DFT results

When GeZr2TiO8 in Cmm2 is calculated with r2SCAN meta-GGA, the cell volume per atom is 11 A^3/atom. We ran r2SCAN meta-GGA on SrInAlTe4 in P4/nbm and found that its cell volume per atom is 36 A^3/atom. When Ti2GeSi3 in Cm is calculated with r2SCAN meta-GGA, the cell volume per atom is 14 A^3/atom. We ran DFT-LDA on Li5AuO4 in C2/m and found that its cell volume per atom is 10 A^3/atom. We ran PET-MAD-S 1.6 (machine-learned potential) on Hg2ZnSe2Te in I-4m2 and found that its cell volume per atom is 29 A^3/atom. We ran r²SCAN+D3(BJ) on LiMgH3 in R3c and found that its cell volume per atom is 9 A^3/atom. We ran r2SCAN meta-GGA on ZrNbCB in P4/mmm and found that its cell volume per atom is 13 A^3/atom. When Zn2Cd2Se3Te in Pm is calculated with Stillinger-Weber (force field), the cell volume per atom is 26 A^3/atom. When CsKRb2Ag4Te4 in I4mm is calculated with MACE-MPA-0 (machine-learned potential), the cell volume per atom is 34 A^3/atom. When Y2BiTe in R-3m is calculated with r2SCAN meta-GGA, the cell volume per atom is 30 A^3/atom. We ran HSE06 hybrid DFT on Ti2Pt2NiCuAl2 in P-4m2 (-2% [001] uniaxial strain) and found that its cell volume per atom is 14 A^3/atom. We ran SCAN+rVV10 on WNb3Se4Te4 in P3m1 and found that its cell volume per atom is 24 A^3/atom. When HfPdGe in Pnma is calculated with PET-OMAD-S (machine-learned potential), the cell volume per atom is 16 A^3/atom. We ran MACE-MPA-0+D3(BJ) (machine-learned potential) on InGaTe3 in Cmc21 and found that its cell volume per atom is 31 A^3/atom. When CaMg5Se6 in C2/m (-0.5% (100) biaxial strain) is calculated with SevenNet-l3i5+D3(BJ) (machine-learned potential), the cell volume per atom is 21 A^3/atom. We ran r2SCAN meta-GGA on InGaTe in P3m1 (-2% [0001] uniaxial strain) and found that its cell volume per atom is 28 A^3/atom.